First-principles data

## Ba2YAlSe5 (space group P-1), Cr on Y's site
r2SCAN+rVV10 with HSE06 band edges results
remark: further charges may be stable
no. of unpaired e⁻ (charge +1): 2
no. of unpaired e⁻ (charge 0): 3
no. of unpaired e⁻ (charge -1): 4

## ordered Mg<sub>0.75</sub>Zn<sub>0.25</sub>O (space group Cm), Zn vacancy defect
r2SCAN with HSE06 band edges results
no. of unpaired e⁻ (charge -1): 1
no. of unpaired e⁻ (charge -2): 0.00

## Al<sub>2</sub>La<sub>4</sub>O<sub>9</sub> (space group P2<sub>1</sub>/c), N substitutional on O, 4e site (0.06, 0.74, 0.88)
r2SCAN with HSE06 band edges results
no. of unpaired e⁻ (charge +3): 2
no. of unpaired e⁻ (charge +2): 1
no. of unpaired e⁻ (charge +1): 0.00
no. of unpaired e⁻ (charge 0): 1
no. of unpaired e⁻ (charge -1): 0.00

## W<sub>2</sub>InCuO<sub>8</sub> (space group C2/c), W vacancy defect
r2SCAN with HSE06 band edges results
remark: further charges may be stable
no. of unpaired e⁻ (charge -4): 2
no. of unpaired e⁻ (charge -5): 1
no. of unpaired e⁻ (charge -6): 0.00

## monoclinic ZnP<sub>2</sub>, Ge substitutional on P, 4e site (0.08, 0.74, 0.89)
r2SCAN with HSE06 band edges results
remark: further charges may be stable
no. of unpaired e⁻ (charge 0): 1
no. of unpaired e⁻ (charge -1): 0.00

## alpha-PbO2-type GeO<sub>2</sub>, S substitutional on O
r2SCAN with HSE06 band edges results
remark: further charges may be stable
no. of unpaired e⁻ (charge +3): 1
no. of unpaired e⁻ (charge +2): 0.00
no. of unpaired e⁻ (charge 0): 0.00

## CaBa<sub>2</sub>C<sub>6</sub>O<sub>6</sub>N<sub>6</sub> (space group R-3), Li substitutional on Ca
r2SCAN with HSE06 band edges results
remark: further charges may be stable
no. of unpaired e⁻ (charge 0): 1
no. of unpaired e⁻ (charge -1): 0.00

## MgCaSi<sub>2</sub>O<sub>6</sub> diopside, Al substitutional on Si
r2SCAN with HSE06 band edges results
no. of unpaired e⁻ (charge +2): 1
no. of unpaired e⁻ (charge +1): 0.00
no. of unpaired e⁻ (charge 0): 1
no. of unpaired e⁻ (charge -1): 0.00